SevenNet-l3i5 (machine-learned potential) predicts that HfZr [P-6m2] (+2% (0001) biaxial strain) has an average volume per atom of 23.4 Å^3/atom.
HSE12s+SOC predicts that SrZn4Ge3 [P4/mmm] has a near-Fermi-level density of states (DOS, window half-width ≈ 0.2 eV) of 0.133 states/eV per atom.
DFT-LDA predicts that InGaAl2N4 [C2/m] (remark: doubtful: it includes the strain energy of another functional's geometry) has a ΔHf of -0.78 eV/atom.
HSE predicts that SrCaSn2O6 [P4/mmm] has a calculated minimum direct energy gap of 3.362 eV and a median photon energy of the optical transitions of 10.47 eV.
rev-vdW-DF2 predicts that CdSb2S4 [R-3m] has an electron band mass of 0.21 m₀.
HSE predicts that SnGeSe2 [R-3m] (+1% axial strain in the [11-20] direction) has a calculated VBM–CBM gap of 0.00 eV.
GGA-PBEsol gives Mg2VO3 [Immm] (-2% axial strain in the [010] direction) a calculated VBM–CBM gap of 1.08 eV.
PBEsol+DMFT gives CaCu3SiGe3O12 [R-3] a calculated VBM–CBM gap of 3.62 eV.
r²SCAN predicts that WMo3 [P2/m] (+1.5% axial strain in the [001] direction) has a near-Fermi-level density of states (DOS, window half-width ≈ 0.2 eV) of 0.530 states/eV per atom, an average electron speed at the Fermi level of 7.500 10⁵ m/s, an E(ε) − E(0) of 3.697 meV/atom and a uniaxial stress σ (positive in tension) of 5.128 GPa.
PET-OMat-S (machine-learned potential) predicts that PdSi [F-43m] has an energy relative to the Pnma phase of 471.2 meV/atom.
GGA-PBEsol gives CsDyS2 [R-3m] (on the lattice of CsLuS2) a near-Fermi-level density of states (DOS, window half-width ≈ 0.2 eV) of 1.480 states/eV per atom, an average electron speed at the Fermi level of 0.450 10⁵ m/s, a spin polarization around the Fermi energy of -100 % and a largest local magnetic moment (spin contribution) of 4.824 Bohr magnetons.
HSEsol predicts that Co2AgCu [I-4m2] (remark: doubtful: it includes the strain energy of another functional's geometry) has a total energy with respect to the P4mm-ordered phase of -9.234 meV/atom.
GFN1-xTB (tight binding) predicts that InAl4P4N [Imm2] (remark: without LO-TO splitting) has a maximum zone-center phonon frequency (no LO-TO splitting) of 414 cm-1.
mBEEF predicts that Ni2CuSn [Pmmn] has a calculated VBM–CBM gap of 0.00 eV.
GGA-PBEsol predicts that Heusler Co2MnGa [Fm-3m] (-2.4% axial strain in the [110] direction) has a crystallographic density Dx of 9.090 g/cm³, a mean nearest-neighbour (NN) spacing of 2.417 Å, a shortest Ga–X distance (X in the first shell) of 2.419 Å, a longest Ga bond length in the first coordination shell of 2.447 Å and a strain averaged over the two transverse directions of 0.802 %.
rVV10 predicts that ScSiS3 [P-31m] has an average volume per atom of 21.7 Å^3/atom.
GGA-PBEsol gives MgMnRu4Ga2 [P4/mmm] (P4/mmm order with 67% unlike pairs) an a-axis lattice constant of 4.203 Å, a cell parameter along the c axis of 6.074 Å, a crystallographic density Dx of 9.639 g/cm³ and a mean nearest-neighbour (NN) spacing of 2.575 Å.
PET-OMat-S (machine-learned potential) gives Sn2SeTe [P4/mmm] (remark: without LO-TO splitting) a maximum zone-center phonon frequency (no LO-TO splitting) of 76 cm-1.
GGA-PBEsol predicts that rock-salt ScN [Fm-3m] (+0.5% biaxial strain in the (001) plane) has a near-Fermi-level density of states (DOS, window half-width ≈ 0.2 eV) of 0.031 states/eV per atom, an E(ε) − E(0) of 0.732 meV/atom and a mean in-plane stress (negative in compression) of 2.321 GPa.
PBEsol+DMFT predicts that Fe2AlS2 [I4/mmm] has a largest long-lived d-shell local moment in the paramagnetic state of 0.194 Bohr magnetons, a max. d-shell μ_inst of 1.796 Bohr magnetons and a quasiparticle mass enhancement 1/Z of 1.323.
PET-OMat-S (machine-learned potential) gives Ti2Ru3Ni2Al3 [P4mm] a frequency of the lowest Γ-point optical mode (negative values denote imaginary frequencies) of 72.62 cm-1.
DD-RSH-CAM predicts that Cs2NiTeO6 [P-3m1] (at 12 GPa) has a calculated VBM–CBM gap of 4.84 eV.
DFT-LDA predicts that Au2MgZn [P4/mmm] has a near-Fermi-level density of states (DOS, window half-width ≈ 0.2 eV) of 0.249 states/eV per atom and an average electron speed at the Fermi level of 12.58 10⁵ m/s.
HSE gives MgNi2Te3 [P6322] (+0.8% (0001) biaxial strain) an average volume per atom of 20.7 Å^3/atom.